Simulation summary

Crystal	Case	Functional	Kinetic energy of the SiCl3 centre-of-mass motion normal to the surface after 22.79 fs [eV]	Kinetic energy of the SiCl3 centre-of-mass motion normal to the surface after 46.99 fs [eV]	Kinetic energy of the SiCl3 centre-of-mass motion normal to the surface after 75.59 fs [eV]	Kinetic energy of the SiCl3 centre-of-mass motion normal to the surface after 112.99 fs [eV]	Kinetic energy of the SiCl3 centre-of-mass motion normal to the surface after 170.19 fs [eV]
Si0.5Ge0.5(100)-(2×1), with one H on each dimer atom, then modified (added HCl: 3.3 per nm²)	recoil ejection of SiCl3 from the surface, kick along the outward normal to the group SiCl3 as a whole, which has 1 Si-Ge bond to the surface and whose Si lies 1.19 Å below the highest atom, 1.22 nm² cell at 0 K, one trajectory after a recoil of 4.139 eV	r2SCAN molecular dynamics	3.46	2.51	1.61	0.82	0.39